Simulation summary

r2SCAN+rVV10 gives Fm-3m ScSe(100) on F-43m AlP(100) a shortest interatomic distance across the interface of 2.66 angstrom and an interface dipole Δ of -1.24 eV.
r2SCAN+rVV10 gives iridium oxide (110) on a tin dioxide (100) substrate a shortest interatomic distance across the interface of 2.06 angstrom and an interface dipole Δ of -0.74 eV.
r2SCAN+rVV10 predicts that rhodium silicide (110) on a cubic cadmium sulfide (110) substrate has a shortest interatomic distance across the interface of 2.15 angstrom and an interface dipole Δ of 0.46 eV.
r2SCAN+rVV10 predicts that titanium(10-10) on a scandium borate (10-14) substrate has a shortest interatomic distance across the interface of 1.92 angstrom and an interface dipole Δ of 0.44 eV.
r2SCAN+rVV10 predicts that Fm-3m Fe3Al(111) on P63/mmc SrIn2P2(0001) has a shortest interatomic distance across the interface of 2.45 angstrom and an interface dipole Δ of -0.32 eV.
r2SCAN+rVV10 predicts that Pm-3m NiAl(110) on P-3m1 Mg3Sb2(10-11) has a shortest interatomic distance across the interface of 2.49 angstrom and an interface dipole Δ of 1.44 eV.
r2SCAN+rVV10 gives molybdenum(111) on an YCuS2(001) substrate a shortest interatomic distance across the interface of 2.31 angstrom and an interface dipole Δ of -0.49 eV.
r2SCAN+rVV10 gives Cu3Sn(100) on a Sr3P2O8(0001) substrate a shortest interatomic distance across the interface of 2.57 angstrom and an interface dipole Δ of 1.89 eV.
r2SCAN+rVV10 gives Pnma Cr3C2(001) on P21/c La2Si2O7(001) a shortest interatomic distance across the interface of 1.91 angstrom and an interface dipole Δ of 1.37 eV.
r2SCAN+rVV10 predicts that gold(111) on a rhombohedral lanthanum aluminate (11-20) substrate has a shortest interatomic distance across the interface of 2.33 angstrom and an interface dipole Δ of 0.92 eV.
r2SCAN+rVV10 gives titanium digermanide (111) on a praseodymium oxyiodide (001) substrate a shortest interatomic distance across the interface of 3.63 angstrom and an interface dipole Δ of 0.22 eV.
r2SCAN+rVV10 gives nickel(100) on a Sr3SiO(010) substrate a shortest interatomic distance across the interface of 2.00 angstrom and an interface dipole Δ of 2.42 eV.
r2SCAN+rVV10 gives ditantalum silicide (211) on an aluminum antimonide (110) substrate a shortest interatomic distance across the interface of 2.49 angstrom and an interface dipole Δ of 0.16 eV.
r2SCAN+rVV10 predicts that titanium(0001) on a hafnium germanate (001) substrate has a shortest interatomic distance across the interface of 1.94 angstrom and an interface dipole Δ of 0.39 eV.
r2SCAN+rVV10 gives hafnium dihydride (101) on a SrN2O6(100) substrate a shortest interatomic distance across the interface of 1.80 angstrom and an interface dipole Δ of -1.34 eV.
r2SCAN+rVV10 predicts that copper monotelluride (001) on a cubic carbon(100) substrate has a shortest interatomic distance across the interface of 3.26 angstrom and an interface dipole Δ of -0.49 eV.
r2SCAN+rVV10 predicts that iron monoboride (110) on a Sr3As4(110) substrate has a shortest interatomic distance across the interface of 2.05 angstrom and an interface dipole Δ of 2.54 eV.
r2SCAN+rVV10 predicts that Fm-3m LaBi(100) on P-3m1 La2O3(0001) has a shortest interatomic distance across the interface of 2.23 angstrom and an interface dipole Δ of 0.65 eV.
r2SCAN+rVV10 gives Nb3Si2(110) on a strontium titanate (110) substrate a shortest interatomic distance across the interface of 1.67 angstrom and an interface dipole Δ of 0.72 eV.
r2SCAN+rVV10 predicts that P63/mmc V2AlC(0001) on C2/c CaAl4O7(11-1) has a shortest interatomic distance across the interface of 2.01 angstrom and an interface dipole Δ of 0.46 eV.
r2SCAN+rVV10 predicts that I4/mmm Pt2Si(112) on P-4m2 AlGaAs2(100) [zincblende (110)] has a shortest interatomic distance across the interface of 2.44 angstrom and an interface dipole Δ of 0.70 eV.
r2SCAN+rVV10 gives titanium nitride (100) on an AlGaN2(010) [wurtzite (10-10)] substrate a shortest interatomic distance across the interface of 2.14 angstrom and an interface dipole Δ of -1.33 eV.
r2SCAN+rVV10 gives hafnium(0001) on a silicon(100) substrate a shortest interatomic distance across the interface of 2.61 angstrom and an interface dipole Δ of 0.03 eV.
r2SCAN+rVV10 predicts that tungsten mononitride (0001) on a magnesium tetraboride (100) substrate has a shortest interatomic distance across the interface of 2.19 angstrom and an interface dipole Δ of 1.49 eV.